Calculated properties

Formula & Space group & Theory & Remark & Result \\
\hline
Ir$_{3}$B$_{2}$ & Fdd2 & r²SCAN & - & theoretical band gap 0.00 eV \\
In9SnTe6 & I4/m & r2SCAN+rVV10 & - & states at the Fermi level 0.28 per eV per atom \\
CoPt$_{2}$Zn & Cmmm & r²SCAN & - & theoretical band gap with spin-orbit coupling 0.00 eV \\
HfNiCu & Cmcm & r²SCAN & metallic, and in good metals electrons carry most of the heat & bulk over shear modulus 2.49; longitudinal sound speed 4.73 km/s; transverse sound speed 2.42 km/s; mean sound speed 2.71 km/s; Debye temperature 332 K; minimum lattice thermal conductivity 0.90 W/(m K) \\
V3Cr5 & Cmmm & r²SCAN & - & volume 12.8 Å³ per atom \\
Y$_{5}$Ge$_{2}$Sb$_{2}$ & Cmce & r2SCAN+rVV10 & - & wavelength (dip in reflectance) 410 nm; reflectance (dip in reflectance) 37 % \\
Tl$_{2}$PbI$_{2}$Cl$_{2}$ & I4/mmm & r2SCAN shifted to the HSE06 gap + spin-orbit coupling & - & theoretical onset above band gap 0.00 eV; onset of direct absorption at 10 per μm 3.04 eV; direct absorption at 589 nm 2.7 per μm; efficiency of an ideal solar cell 0.5 μm thick by direct absorption 21.4 % \\
Ba$_{2}$Rh$_{3}$Ge & R$\bar{3}$m & r²SCAN & - & nearest neighbours (Rh–Ge) 2.67 Å; nearest neighbours (Ba–Rh) 3.02 Å \\